Computed values

We ran detailed balance with unit sticking on optB88-vdW//rev-vdW-DF2 on Ti(C$_6$H$_6$)$_2$ on Si/Ti-terminated Ti$_5$Si$_3$(0001) (remark: the same calculation in rev-vdW-DF2 missed its lab check on binding energies) and found that its log10 of the desorption rate constant in s⁻¹ (200 °C) is -7.9, its log10 of the desorption rate constant in s⁻¹ (300 °C) is -3.3 and its log10 of the desorption rate constant in s⁻¹ (400 °C) is 0.0.

We ran detailed balance with unit sticking on RPBE//rev-vdW-DF2 on the SiCl$_2$I$_2$/HfSi(210) adsorption system (Si-terminated surface, crystal axes chosen so that b < c < a) (remark: the same calculation in rev-vdW-DF2 missed its lab check on binding energies; a pose with a barely broken bond is lower; some starts fell apart, so it may be short-lived) and found that its log10 of the desorption rate constant in s⁻¹ (200 °C) is 8.5, its log10 of the desorption rate constant in s⁻¹ (300 °C) is 9.9 and its log10 of the desorption rate constant in s⁻¹ (400 °C) is 10.9.

We ran detailed balance with unit sticking on optB88-vdW//rev-vdW-DF2 on cycloocta-1,5-diene on Rh(100) (cod: 1,5-cyclooctadiene) (remark: the same calculation in rev-vdW-DF2 missed its lab check on binding energies) and found that its log10 of the desorption rate constant in s⁻¹ (200 °C) is -6.5, its log10 of the desorption rate constant in s⁻¹ (300 °C) is -2.1 and its log10 of the desorption rate constant in s⁻¹ (400 °C) is 0.9.

When CH3CH(CH3)OH adsorbed on Pt(111) is calculated with detailed balance with unit sticking on rev-vdW-DF2 (remark: this method missed its lab check on binding energies), the log10 of the desorption rate constant in s⁻¹ (200 °C) is 9.1, the log10 of the desorption rate constant in s⁻¹ (300 °C) is 10.3 and the log10 of the desorption rate constant in s⁻¹ (400 °C) is 11.1.

We ran detailed balance with unit sticking on r²SCAN+rVV10//rev-vdW-DF2 on MoOBr(ads) on the mixed Mo–Si termination of tetragonal MoSi$_2$(110) (remark: the same calculation in rev-vdW-DF2 missed its lab check on binding energies) and found that its log10 of the desorption rate constant in s⁻¹ (200 °C) is -38.1, its log10 of the desorption rate constant in s⁻¹ (300 °C) is -28.2 and its log10 of the desorption rate constant in s⁻¹ (400 °C) is -21.3.

We ran detailed balance with unit sticking on optB88-vdW//rev-vdW-DF2 on cyclo[CH(SiH$_3$)CHCHCHCH] on ZrSi$_2$(021), Si-terminated, axes c < a < b (remark: the same calculation in rev-vdW-DF2 missed its lab check on binding energies) and found that its log10 of the desorption rate constant in s⁻¹ (200 °C) is 4.3, its log10 of the desorption rate constant in s⁻¹ (300 °C) is 6.7 and its log10 of the desorption rate constant in s⁻¹ (400 °C) is 8.3.

When SiF$_3$I adsorbed on the Si-terminated Mo$_5$Si$_3$(110) surface is calculated with detailed balance with unit sticking on optB88-vdW//rev-vdW-DF2 (remark: the same calculation in rev-vdW-DF2 missed its lab check on binding energies), the log10 of the desorption rate constant in s⁻¹ (200 °C) is 12.4, the log10 of the desorption rate constant in s⁻¹ (300 °C) is 12.9 and the log10 of the desorption rate constant in s⁻¹ (400 °C) is 13.3.

We ran detailed balance with unit sticking on optB88-vdW//rev-vdW-DF2 on SiCl$_3$N(CH$_3$)$_2$ on the Ni/Si-terminated NiSi(010) surface (b < a < c setting) (remark: the same calculation in rev-vdW-DF2 missed its lab check on binding energies) and found that its log10 of the desorption rate constant in s⁻¹ (200 °C) is 9.4, its log10 of the desorption rate constant in s⁻¹ (300 °C) is 10.8 and its log10 of the desorption rate constant in s⁻¹ (400 °C) is 11.7.

When Ir(EtCp)(cod) adsorbed on Ir(100) (cod: 1,5-cyclooctadiene) is calculated with detailed balance with unit sticking on optB88-vdW//rev-vdW-DF2 (remark: the same calculation in rev-vdW-DF2 missed its lab check on binding energies), the log10 of the desorption rate constant in s⁻¹ (200 °C) is -1.1, the log10 of the desorption rate constant in s⁻¹ (300 °C) is 2.2 and the log10 of the desorption rate constant in s⁻¹ (400 °C) is 4.5.

When CH3CHCHN(CH3)CH3 adsorbed on Al-terminated Ni2Al3(10-11) is calculated with detailed balance with unit sticking on r²SCAN+rVV10//rev-vdW-DF2 (remark: the same calculation in rev-vdW-DF2 missed its lab check on binding energies), the log10 of the desorption rate constant in s⁻¹ (200 °C) is -5.2, the log10 of the desorption rate constant in s⁻¹ (300 °C) is -0.9 and the log10 of the desorption rate constant in s⁻¹ (400 °C) is 2.1.

When AlBr$_2$Cl on the Al-terminated (110) surface of D0₂₃ ZrAl$_3$ is calculated with detailed balance with unit sticking on RPBE//rev-vdW-DF2 (remark: the same calculation in rev-vdW-DF2 missed its lab check on binding energies), the log10 of the desorption rate constant in s⁻¹ (200 °C) is 2.7, the log10 of the desorption rate constant in s⁻¹ (300 °C) is 5.2 and the log10 of the desorption rate constant in s⁻¹ (400 °C) is 6.9.

When C$_2$H$_4$ adsorbed on the Al-terminated NiAl(100) surface is calculated with detailed balance with unit sticking on optB88-vdW//rev-vdW-DF2 (remark: the same calculation in rev-vdW-DF2 missed its lab check on binding energies), the log10 of the desorption rate constant in s⁻¹ (200 °C) is -2.9, the log10 of the desorption rate constant in s⁻¹ (300 °C) is 0.5 and the log10 of the desorption rate constant in s⁻¹ (400 °C) is 2.8.

We ran detailed balance with unit sticking on r²SCAN+rVV10//rev-vdW-DF2 on Al(CH$_3$CH(CH$_2$)CH$_3$)2(EtCp) adsorbed on Al/Ru-terminated RuAl(110) (remark: the same calculation in rev-vdW-DF2 missed its lab check on binding energies; an adsorbate's ring lies on the surface, and has nearly left its metal; some starts fell apart, so it may be short-lived; the slab's lower magnetic state isn't used) and found that its log10 of the desorption rate constant in s⁻¹ (200 °C) is -21.7, its log10 of the desorption rate constant in s⁻¹ (300 °C) is -14.1 and its log10 of the desorption rate constant in s⁻¹ (400 °C) is -8.8.

We ran detailed balance with unit sticking on rev-vdW-DF2 on adsorbed Al(C$_2$H$_5$)$_2$Cl on the Al/Cu-terminated (001) facet of the η2 phase of CuAl (lattice parameters a > c > b) (remark: this method missed its lab check on binding energies) and found that its log10 of the desorption rate constant in s⁻¹ (200 °C) is -0.5, its log10 of the desorption rate constant in s⁻¹ (300 °C) is 2.7 and its log10 of the desorption rate constant in s⁻¹ (400 °C) is 4.9.